Relaxed structures from a DFT study of these cases:
- Mo(CO)6 adsorbed on a full inhibitor layer of trimethoxy(phenyl)silane (bound by SiPh(OMe)3 → SiC8H11O2* + CH3O*; 1.1 per nm²) on bare TiN(100)
- the reaction Mo(CO)6 → Mo(CO)5* + CO* at a full inhibitor layer of trimethoxy(phenyl)silane (bound by SiPh(OMe)3 → SiC8H11O2* + CH3O*; 1.1 per nm²) on bare TiN(100)
- the reaction [CH3O]* + Mo(CO)6 → [CH3O]Mo(CO)5* + CO at a full inhibitor layer of trimethoxy(phenyl)silane (bound by SiPh(OMe)3 → SiC8H11O2* + CH3O*; 1.1 per nm²) on bare TiN(100)
- Mo(CO)6 adsorbed on a full inhibitor layer of trimethoxy(phenyl)silane (bound by SiPh(OMe)3 → SiC8H11O2* + CH3O*; 1.1 per nm²), less one molecule per cell, on bare TiN(100)
- the reaction Mo(CO)6 → Mo(CO)5* + CO* at a full inhibitor layer of trimethoxy(phenyl)silane (bound by SiPh(OMe)3 → SiC8H11O2* + CH3O*; 1.1 per nm²), less one molecule per cell, on bare TiN(100)

They can include metastable forms and reference structures, such as a clean host or a free molecule. Learned potentials proposed many of the starting structures, and made any amorphous part.

A slab (C15H14MoN80O9SiTi80), relaxed in r2SCAN+rVV10 with the first 80 atoms held:
200
Lattice="13.3585 0 0 0 13.3585 0 0 0 25" pbc="T T F"
N 0 0 6
N 6.679 0 6
Ti 4.676 0.668 6
Ti 11.355 0.668 6
N 2.672 1.336 6
N 9.351 1.336 6
Ti 0.668 2.004 6
Ti 7.347 2.004 6
N 5.343 2.672 6
N 12.023 2.672 6
Ti 3.34 3.34 6
Ti 10.019 3.34 6
N 1.336 4.008 6
N 8.015 4.008 6
Ti 6.011 4.676 6
Ti 12.691 4.676 6
N 4.008 5.343 6
N 10.687 5.343 6
Ti 2.004 6.011 6
Ti 8.683 6.011 6
N 0 6.679 6
N 6.679 6.679 6
Ti 4.676 7.347 6
Ti 11.355 7.347 6
N 2.672 8.015 6
N 9.351 8.015 6
Ti 0.668 8.683 6
Ti 7.347 8.683 6
N 5.343 9.351 6
N 12.023 9.351 6
Ti 3.34 10.019 6
Ti 10.019 10.019 6
N 1.336 10.687 6
N 8.015 10.687 6
Ti 6.011 11.355 6
Ti 12.691 11.355 6
N 4.008 12.023 6
N 10.687 12.023 6
Ti 2.004 12.691 6
Ti 8.683 12.691 6
Ti 0 0 8.112
Ti 6.679 0 8.112
N 4.676 0.668 8.112
N 11.355 0.668 8.112
Ti 2.672 1.336 8.112
Ti 9.351 1.336 8.112
N 0.668 2.004 8.112
N 7.347 2.004 8.112
Ti 5.343 2.672 8.112
Ti 12.023 2.672 8.112
N 3.34 3.34 8.112
N 10.019 3.34 8.112
Ti 1.336 4.008 8.112
Ti 8.015 4.008 8.112
N 6.011 4.676 8.112
N 12.691 4.676 8.112
Ti 4.008 5.343 8.112
Ti 10.687 5.343 8.112
N 2.004 6.011 8.112
N 8.683 6.011 8.112
Ti 0 6.679 8.112
Ti 6.679 6.679 8.112
N 4.676 7.347 8.112
N 11.355 7.347 8.112
Ti 2.672 8.015 8.112
Ti 9.351 8.015 8.112
N 0.668 8.683 8.112
N 7.347 8.683 8.112
Ti 5.343 9.351 8.112
Ti 12.023 9.351 8.112
N 3.34 10.019 8.112
N 10.019 10.019 8.112
Ti 1.336 10.687 8.112
Ti 8.015 10.687 8.112
N 6.011 11.355 8.112
N 12.691 11.355 8.112
Ti 4.008 12.023 8.112
Ti 10.687 12.023 8.112
N 2.004 12.691 8.112
N 8.683 12.691 8.112
N 6.679 -0.001 10.239
Ti 4.668 0.652 10.208
N 2.677 1.336 10.231
N 9.348 1.337 10.241
Ti 0.667 1.996 10.21
Ti 7.364 2.031 10.218
N 5.342 2.673 10.234
N 12.015 2.671 10.24
Ti 3.338 3.341 10.216
Ti 9.996 3.342 10.221
N 1.341 4.013 10.233
Ti 6.039 4.695 10.23
Ti 12.696 4.667 10.228
N 4.014 5.348 10.242
N 10.682 5.348 10.238
Ti 2.01 6.029 10.22
Ti 8.651 5.991 10.232
N 0.002 6.679 10.236
N 6.677 6.688 10.228
Ti 11.356 7.348 10.207
N 2.68 8.017 10.249
N 9.343 8.009 10.247
Ti 0.687 8.677 10.213
Ti 7.324 8.678 10.245
N 12.025 9.347 10.234
Ti 3.365 10.007 10.235
Ti 10.006 10.035 10.232
N 1.341 10.684 10.24
N 8.009 10.683 10.246
Ti 6.007 11.328 10.231
Ti 12.673 11.363 10.229
N 4.011 12.016 10.239
N 10.685 12.024 10.239
Ti 2.009 12.689 10.228
Ti 8.696 12.687 10.238
N 13.355 13.356 10.237
Ti 11.349 0.668 10.263
N 8.013 4.012 10.265
Ti 4.69 7.364 10.255
N 5.346 9.348 10.277
Ti 2.682 1.363 12.229
Ti 5.353 2.666 12.22
Ti 12.085 2.773 12.234
Ti 1.352 4.005 12.228
Ti 3.982 5.334 12.227
Ti 10.671 5.361 12.225
Ti 0.004 6.666 12.23
Ti 9.356 8.035 12.234
Ti 12.046 9.322 12.219
Ti 1.337 10.665 12.222
Ti 0.112 13.343 12.237
Ti 6.656 13.331 12.217
Ti 9.229 1.399 12.276
N 0.675 2.011 12.338
N 10.035 3.356 12.324
N 5.993 4.648 12.313
Ti 6.675 6.67 12.335
N 4.656 7.345 12.325
Ti 2.67 8.006 12.333
N 3.325 10.023 12.34
Ti 8.003 10.683 12.322
N 6.007 11.373 12.338
Ti 10.656 11.881 12.283
Ti 3.98 12.048 12.297
N 8.673 12.702 12.344
N 4.678 0.68 12.354
N 7.32 2 12.367
N 3.344 3.343 12.384
N 12.697 4.69 12.393
N 2.005 6.002 12.369
N 8.7 6.021 12.351
N 11.358 7.345 12.38
N 0.662 8.68 12.371
N 7.354 8.681 12.355
Ti 5.35 9.364 12.401
N 10.026 9.987 12.388
N 12.706 11.343 12.371
N 2.005 12.692 12.365
Ti 8.012 4.031 12.55
N 11.361 0.677 12.558
Si 11.108 0.534 14.237
O 8.124 4.038 14.397
C 6.137 6.159 14.405
O 9.684 1.335 14.496
O 2.87 8.005 14.526
O 7.987 10.737 14.519
O 3.941 12.123 14.548
O 10.838 12.284 14.492
H 10.056 4.629 14.835
C 7.002 10.309 15.049
C 4.43 11.157 15.028
C 12.562 1.22 15.137
C 3.807 8.526 15.054
H 0.351 12.74 15.083
C 0.383 0.461 15.223
C 12.645 2.607 15.346
H 11.743 3.212 15.301
C 9.028 4.655 15.25
O 5.62 5.635 15.275
H 8.335 13.355 15.345
H 7.905 1.742 15.404
H 8.766 5.707 15.426
H 11.99 10.814 15.369
H 2.506 0.465 15.549
C 8.706 1.012 15.504
C 1.609 1.07 15.486
C 0.511 3.216 15.608
C 11.115 11.427 15.603
C 1.672 2.45 15.666
Mo 5.331 9.579 15.744
H 0.559 4.287 15.772
H 10.243 10.797 15.767
H 2.626 2.926 15.863
H 9.056 4.146 16.222
H 9.158 1.094 16.494
H 11.32 12.021 16.495
C 6.553 8.112 16.561
O 7.315 7.413 17.062
C 4.97 10.198 17.623
O 4.741 10.628 18.667

A slab (C15H14MoN80O9SiTi80), relaxed in r2SCAN+rVV10 with the first 80 atoms held:
200
Lattice="13.3585 0 0 0 13.3585 0 0 0 25" pbc="T T F"
N 0 0 6
N 6.679 0 6
Ti 4.676 0.668 6
Ti 11.355 0.668 6
N 2.672 1.336 6
N 9.351 1.336 6
Ti 0.668 2.004 6
Ti 7.347 2.004 6
N 5.343 2.672 6
N 12.023 2.672 6
Ti 3.34 3.34 6
Ti 10.019 3.34 6
N 1.336 4.008 6
N 8.015 4.008 6
Ti 6.011 4.676 6
Ti 12.691 4.676 6
N 4.008 5.343 6
N 10.687 5.343 6
Ti 2.004 6.011 6
Ti 8.683 6.011 6
N 0 6.679 6
N 6.679 6.679 6
Ti 4.676 7.347 6
Ti 11.355 7.347 6
N 2.672 8.015 6
N 9.351 8.015 6
Ti 0.668 8.683 6
Ti 7.347 8.683 6
N 5.343 9.351 6
N 12.023 9.351 6
Ti 3.34 10.019 6
Ti 10.019 10.019 6
N 1.336 10.687 6
N 8.015 10.687 6
Ti 6.011 11.355 6
Ti 12.691 11.355 6
N 4.008 12.023 6
N 10.687 12.023 6
Ti 2.004 12.691 6
Ti 8.683 12.691 6
Ti 0 0 8.112
Ti 6.679 0 8.112
N 4.676 0.668 8.112
N 11.355 0.668 8.112
Ti 2.672 1.336 8.112
Ti 9.351 1.336 8.112
N 0.668 2.004 8.112
N 7.347 2.004 8.112
Ti 5.343 2.672 8.112
Ti 12.023 2.672 8.112
N 3.34 3.34 8.112
N 10.019 3.34 8.112
Ti 1.336 4.008 8.112
Ti 8.015 4.008 8.112
N 6.011 4.676 8.112
N 12.691 4.676 8.112
Ti 4.008 5.343 8.112
Ti 10.687 5.343 8.112
N 2.004 6.011 8.112
N 8.683 6.011 8.112
Ti 0 6.679 8.112
Ti 6.679 6.679 8.112
N 4.676 7.347 8.112
N 11.355 7.347 8.112
Ti 2.672 8.015 8.112
Ti 9.351 8.015 8.112
N 0.668 8.683 8.112
N 7.347 8.683 8.112
Ti 5.343 9.351 8.112
Ti 12.023 9.351 8.112
N 3.34 10.019 8.112
N 10.019 10.019 8.112
Ti 1.336 10.687 8.112
Ti 8.015 10.687 8.112
N 6.011 11.355 8.112
N 12.691 11.355 8.112
Ti 4.008 12.023 8.112
Ti 10.687 12.023 8.112
N 2.004 12.691 8.112
N 8.683 12.691 8.112
N 6.679 0.003 10.241
Ti 4.667 0.654 10.212
N 2.679 1.341 10.234
N 9.347 1.337 10.241
Ti 0.67 1.995 10.21
Ti 7.365 2.036 10.219
N 5.342 2.674 10.243
N 12.018 2.67 10.24
Ti 9.999 3.338 10.221
Ti 3.348 3.369 10.238
N 1.342 4.012 10.24
Ti 6.01 4.694 10.242
Ti 12.694 4.668 10.227
N 4.016 5.349 10.217
N 10.684 5.346 10.235
Ti 2.036 6.016 10.243
Ti 8.658 5.98 10.217
N 0.005 6.677 10.235
Ti 11.35 7.35 10.201
N 9.341 8.008 10.239
Ti 0.685 8.675 10.211
Ti 7.323 8.686 10.235
N 12.025 9.347 10.232
Ti 3.368 10.01 10.231
Ti 10.008 10.036 10.231
N 1.34 10.682 10.238
N 8.008 10.684 10.243
Ti 6.006 11.337 10.225
Ti 12.672 11.365 10.228
N 4.011 12.017 10.239
N 10.685 12.026 10.236
Ti 2.01 12.684 10.225
Ti 8.695 12.687 10.24
N 13.357 13.356 10.235
Ti 11.349 0.669 10.259
N 8.009 4.011 10.262
N 6.674 6.685 10.251
Ti 4.669 7.337 10.268
N 2.679 8.015 10.251
N 5.343 9.343 10.267
Ti 2.683 1.359 12.231
Ti 5.36 2.665 12.23
Ti 12.083 2.77 12.232
Ti 1.344 4.002 12.235
Ti 10.673 5.359 12.22
Ti 0.001 6.665 12.227
Ti 9.357 8.036 12.222
Ti 12.044 9.322 12.216
Ti 1.337 10.668 12.219
Ti 0.113 13.34 12.237
Ti 6.658 13.332 12.218
Ti 9.23 1.4 12.275
N 0.675 2.008 12.34
N 10.037 3.354 12.321
N 6.022 4.668 12.333
Ti 3.987 5.333 12.336
N 8.696 6.023 12.34
Ti 6.696 6.67 12.314
N 4.676 7.359 12.338
Ti 2.647 8.016 12.318
N 7.355 8.678 12.336
N 3.326 10.021 12.334
Ti 8.006 10.69 12.306
N 6.011 11.369 12.332
Ti 10.656 11.882 12.278
Ti 3.984 12.045 12.305
N 8.673 12.7 12.349
N 4.679 0.677 12.362
N 7.322 2.002 12.371
N 3.334 3.314 12.368
N 12.692 4.688 12.394
N 1.978 6.014 12.367
N 11.354 7.344 12.375
N 0.657 8.681 12.364
Ti 5.34 9.355 12.374
N 10.025 9.988 12.387
N 12.704 11.343 12.373
N 2.009 12.688 12.369
N 11.362 0.674 12.559
Ti 8.005 4.035 12.56
Si 11.114 0.521 14.238
O 8.136 4.041 14.401
O 9.699 1.337 14.5
C 3.945 5.241 14.487
O 6.674 6.762 14.541
O 7.98 10.702 14.548
O 4.016 12.021 14.541
O 10.816 12.273 14.491
O 2.684 8.086 14.557
H 10.076 4.625 14.811
C 12.582 1.173 15.142
C 6.194 7.696 15.086
C 3.632 8.549 15.096
C 7.032 10.231 15.089
C 4.49 11.08 15.089
H 0.322 12.665 15.067
C 0.382 0.382 15.221
H 12.004 10.759 15.229
H 8.32 0.032 15.348
H 11.816 3.185 15.319
C 9.059 4.625 15.254
H 7.94 1.788 15.425
C 12.701 2.555 15.363
C 1.624 0.954 15.494
C 8.721 1.035 15.512
H 8.789 5.663 15.482
C 11.158 11.374 15.548
H 2.505 0.325 15.551
C 0.582 3.127 15.636
O 3.866 5.133 15.619
C 1.723 2.328 15.692
Mo 5.338 9.391 15.653
H 10.293 10.744 15.746
H 0.661 4.195 15.812
H 2.685 2.777 15.903
H 9.122 4.069 16.199
H 11.432 11.93 16.446
H 9.182 1.092 16.501
C 5.348 9.395 17.686
O 5.363 9.416 18.834

A slab (C9H14N80O3SiTi80), relaxed in r2SCAN+rVV10 with the first 80 atoms held:
187
Lattice="13.3585 0 0 0 13.3585 0 0 0 25" pbc="T T F"
N 0 0 6
N 6.679 0 6
Ti 4.676 0.668 6
Ti 11.355 0.668 6
N 2.672 1.336 6
N 9.351 1.336 6
Ti 0.668 2.004 6
Ti 7.347 2.004 6
N 5.343 2.672 6
N 12.023 2.672 6
Ti 3.34 3.34 6
Ti 10.019 3.34 6
N 1.336 4.008 6
N 8.015 4.008 6
Ti 6.011 4.676 6
Ti 12.691 4.676 6
N 4.008 5.343 6
N 10.687 5.343 6
Ti 2.004 6.011 6
Ti 8.683 6.011 6
N 0 6.679 6
N 6.679 6.679 6
Ti 4.676 7.347 6
Ti 11.355 7.347 6
N 2.672 8.015 6
N 9.351 8.015 6
Ti 0.668 8.683 6
Ti 7.347 8.683 6
N 5.343 9.351 6
N 12.023 9.351 6
Ti 3.34 10.019 6
Ti 10.019 10.019 6
N 1.336 10.687 6
N 8.015 10.687 6
Ti 6.011 11.355 6
Ti 12.691 11.355 6
N 4.008 12.023 6
N 10.687 12.023 6
Ti 2.004 12.691 6
Ti 8.683 12.691 6
Ti 0 0 8.112
Ti 6.679 0 8.112
N 4.676 0.668 8.112
N 11.355 0.668 8.112
Ti 2.672 1.336 8.112
Ti 9.351 1.336 8.112
N 0.668 2.004 8.112
N 7.347 2.004 8.112
Ti 5.343 2.672 8.112
Ti 12.023 2.672 8.112
N 3.34 3.34 8.112
N 10.019 3.34 8.112
Ti 1.336 4.008 8.112
Ti 8.015 4.008 8.112
N 6.011 4.676 8.112
N 12.691 4.676 8.112
Ti 4.008 5.343 8.112
Ti 10.687 5.343 8.112
N 2.004 6.011 8.112
N 8.683 6.011 8.112
Ti 0 6.679 8.112
Ti 6.679 6.679 8.112
N 4.676 7.347 8.112
N 11.355 7.347 8.112
Ti 2.672 8.015 8.112
Ti 9.351 8.015 8.112
N 0.668 8.683 8.112
N 7.347 8.683 8.112
Ti 5.343 9.351 8.112
Ti 12.023 9.351 8.112
N 3.34 10.019 8.112
N 10.019 10.019 8.112
Ti 1.336 10.687 8.112
Ti 8.015 10.687 8.112
N 6.011 11.355 8.112
N 12.691 11.355 8.112
Ti 4.008 12.023 8.112
Ti 10.687 12.023 8.112
N 2.004 12.691 8.112
N 8.683 12.691 8.112
N 6.679 0.004 10.241
N 13.355 0 10.238
Ti 4.674 0.668 10.214
N 2.68 1.338 10.235
N 9.351 1.339 10.244
Ti 0.671 2 10.214
Ti 7.362 2.026 10.225
N 5.342 2.672 10.24
N 12.015 2.67 10.243
Ti 3.339 3.345 10.22
Ti 9.992 3.337 10.228
N 1.339 4.012 10.234
Ti 6.033 4.67 10.215
Ti 12.691 4.667 10.232
N 4.014 5.342 10.242
N 10.686 5.344 10.237
Ti 2.004 6.014 10.218
Ti 8.672 5.983 10.213
N -0.001 6.678 10.237
N 6.678 6.678 10.238
Ti 4.672 7.345 10.222
Ti 11.353 7.349 10.209
N 2.671 8.014 10.237
N 9.349 8.008 10.238
Ti 0.671 8.681 10.211
Ti 7.347 8.679 10.217
N 5.345 9.347 10.236
N 12.025 9.348 10.234
Ti 3.346 10.015 10.215
Ti 10.023 10.032 10.232
N 1.336 10.686 10.239
N 8.014 10.687 10.237
Ti 6.011 11.348 10.213
Ti 12.677 11.364 10.235
N 4.009 12.022 10.237
N 10.688 12.026 10.239
Ti 1.999 12.696 10.231
Ti 8.7 12.701 10.24
Ti 11.355 0.668 10.268
N 8.011 4.01 10.269
Ti 2.687 1.358 12.235
Ti 5.354 2.67 12.231
Ti 12.088 2.775 12.238
Ti 1.356 4.008 12.231
Ti 3.998 5.344 12.228
Ti 10.671 5.358 12.226
Ti 0.002 6.668 12.231
Ti 6.679 6.682 12.226
Ti 2.671 8.017 12.228
Ti 9.354 8.031 12.225
Ti 12.045 9.323 12.224
Ti 5.343 9.352 12.228
Ti 1.341 10.668 12.226
Ti 7.99 10.679 12.226
Ti 3.998 12.023 12.228
Ti 0.121 13.341 12.241
Ti 6.656 13.33 12.225
Ti 9.226 1.404 12.279
N 0.679 2.011 12.343
N 10.031 3.357 12.332
Ti 10.647 11.88 12.277
N 4.678 0.666 12.389
N 7.319 2.004 12.38
N 3.347 3.345 12.391
N 5.994 4.689 12.353
N 12.697 4.691 12.398
N 2.011 6.016 12.391
N 8.682 6.031 12.35
N 4.674 7.348 12.385
N 11.355 7.345 12.385
N 0.673 8.677 12.389
N 7.339 8.678 12.386
N 3.341 10.011 12.386
N 10.011 9.99 12.409
N 12.703 11.343 12.387
N 6.006 11.351 12.389
N 2.024 12.683 12.395
N 8.667 12.687 12.374
Ti 8 4.046 12.539
N 11.364 0.671 12.558
Si 11.132 0.525 14.233
O 8.102 4.078 14.415
O 9.721 1.35 14.508
O 10.807 12.284 14.541
H 10.06 4.65 14.773
C 12.589 1.209 15.137
H 12.223 10.877 15.068
H 0.412 12.751 15.079
C 0.423 0.471 15.223
C 9.044 4.692 15.218
C 12.652 2.6 15.329
H 11.741 3.191 15.278
H 8.308 0.118 15.395
H 8.809 5.754 15.386
H 2.554 0.519 15.518
C 1.643 1.105 15.464
C 8.76 1.103 15.539
H 8.009 1.888 15.459
C 11.357 11.385 15.5
C 1.687 2.487 15.622
C 0.512 3.233 15.57
H 0.544 4.309 15.705
H 10.592 10.65 15.748
H 2.638 2.983 15.784
H 9.109 4.199 16.199
H 11.658 11.923 16.402
H 9.243 1.146 16.519
